DD-PBE0 on HSE06 geometries predicts that chromium substituting for zirconium in monoclinic zirconium oxide (charge 0, spin 1, about C1 symmetry, nucleus: Zr with 7 O at 2.06 to 2.28 Å, 3.27 Å from the atom with the most spin) (remark: hardly checked against measurements for such a metal; the isotropic part lacks core polarization) has a Zr-91 spin-dipolar hyperfine constant A_dip (A∥ = A_iso + 2A_dip) of -0.56 MHz.